Calculated properties

Cmcm NiB(010) on Cmcm Sr3Sn2O7(100)
functional: r2SCAN+rVV10 with HSE06 band edges
remark: this method failed a lab check: a barrier's change between two metals on one substrate
electron barrier: 1.43 eV
hole barrier: 2.70 eV

P-6m2 LiPd(10-10) on R-3m CsICl2(01-12)
functional: r2SCAN+rVV10 with HSE06 band edges
remark: this method failed a lab check: a barrier's change between two metals on one substrate
electron barrier: 1.48 eV
hole barrier: 1.73 eV